crystal  system  functional  remark  ΔE_ads for the molecularly adsorbed state (negative = stable) [eV]
a-SiO2 slab with 4.1 surface OH per nm²  Mo(CO)6 adsorbed on a full inhibitor layer of CF3COOH (bound by CF3COOH + OH* → C2O2F3* + H2O; 3.4 per nm²), slab cell with a surface area of 1.45 nm²  HSE06-D3(BJ)//r²SCAN+rVV10  not checked against measurements; one patch of a glass that a learned potential made; the slab has a lower form  -0.51